Computed values

regular Si atom (as a self-trapping site) near the interface of SiO2 on Si(001) (model 4), 1.9 Å deep in the a-SiO$_{2}$ layer measured from interface 1, bonded to 4 O; HISS (remark: one site in one model; shallow levels aren't counted); stable charge across the gap of Si 0.00 e